Simulation summary

At the HSE06 hybrid DFT level, GaAl5SbAs5 (No. 156) shows a heat of formation of -0.51 eV/atom.